When an m-ZrO₂ (001) slab in vacuum (P21/c, 6 cation layers) (1 O replaced by NH on each surface per 27 Å² cell) is calculated with HSE06 on r2SCAN+rVV10 geometries (remark: not checked against measurements; sensitive to the arrangement of H; the k-mesh can miss a band edge), the bulk-referenced electron affinity (average of the two surfaces) is 2.13 eV.
We ran r2SCAN+rVV10 on an unsupported 6-cation-layer (100) slab cleaved from ferroelectric o-HfO₂ (Pca21) (P ∥ c, 1 NH₃(ads) per face, 25 Å² cell) (remark: not checked against measurements; sensitive to the arrangement of H; the k-mesh can miss a band edge) and found that its electron affinity χ referenced to the bulk CBM on the side with the higher vacuum level is 1.75 eV and its depth of the bulk conduction band minimum below vacuum on the lower-vacuum-level side is 0.53 eV.